## SrLa2, (110) slab, around 8 angstroms thick, outermost strontium swapped out for barium
hybrid DFT (HSE06) results
average DOS within approximately ±0.2 eV of the Fermi level: 1.156 states/eV per atom

## LaPtPdIn (space group P-6m2, #187)
DFT (r2SCAN) results
a-axis lattice constant: 4.644 angstrom
cell parameter along the c axis: 9.461 angstrom

## Y2Sc3InN6 (space group Pm), neutral Y vacancy (site 1 of 2), 24-atom cell
r2SCANh results
remark: doubtful: the moment doesn't fit the electron count, so bands are partly filled on this k-mesh
calculated widest DOS gap near the Fermi level E_F: 1.255 eV
calculated electronic gap between occupied and empty levels: 0.000 eV
total spin moment m_s of the cell: 0.500 μ_B
maximum atom-resolved spin moment: 0.231 μ_B

## behoite (BeH2O2), As incorporated on the O sublattice (site 2 of 2), 1 out of 16
r2SCAN+D3(BJ)-ATM results
substitutional energy: 7.07 eV